DFT results

Within SCAN, CsYSe2 (cesium yttrium selenide) (No. 164) is found to have an electron effective mass of 0.51 m_e. TiYNO2 (No. 24) was studied in HSE06, where its electron effective mass equals 0.74 m_e. BaTiNb2O8 (barium titanium niobium oxide) (No. 164) was studied in r²SCAN+rVV10, where its electron effective mass equals 1.22 m_e. NBrCl (No. 2) was studied in r²SCAN+D3(BJ) (remark: doubtful), where its electron effective mass equals 1.61 m_e. BeCuAlSe3 (Cm) was studied in PBEsol, where its electron effective mass equals 0.16 m_e. Within PBEsol, CaZr2SeO8 (Cmmm) (remark: doubtful) is found to have an electron effective mass of 0.76 m_e. MgCdZnO3 (magnesium cadmium zinc oxide) (No. 11) was studied in PBEsol, where its electron effective mass equals 0.20 m_e. KCa2TaO5 (Immm) was studied in r²SCAN, where its electron effective mass equals 1.20 m_e. Within optPBE-vdW, Bi3InSe3Te3 (R3m) is found to have an electron effective mass of 0.20 m_e. Within r²SCAN+D4, ordered Cd0.5Zn0.5Se0.25Te0.75 (No. 8) is found to have an electron effective mass of 0.10 m_e. LiCuInAlSe4 (I-4) was studied in HISS, where its electron effective mass equals 0.22 m_e. Within r²SCAN-L, TaLuN2O (No. 46) is found to have an electron effective mass of 0.44 m_e.